interstitial B at the Σ9 (221)[1-10] symmetric tilt grain boundary in fluorite CoSi2, one solute atom per 1.27 nm² / RPBE (remark: not checked against measurements) / segregation energy at the most stable site, relative to an interstitial site in bulk CoSi2 (negative = favourable) -1.31 eV